First-principles data

crystal, functional, result
Σ7(123) grain boundary in Mo (structure 2) with S at interstitial site 1, PET-MAD (a learned potential), segregation energy normalised per defect -2.91 eV; GB expansion e_GB 0.407 Å
"substitutional S on Ge site 8 of plane 3, with 2 Ge and 2 Si nearest neighbors, in wide sample 7 of an amorphous Ti0.50(Si,Ge)0.50 contact to Si0.5Ge0.5", "r²SCAN (VASP, relaxed)", E_seg relative to the bulk -1.06 eV; shift in the Schottky barrier for electrons -0.254 eV; dopant-induced volume change 1.98 Å3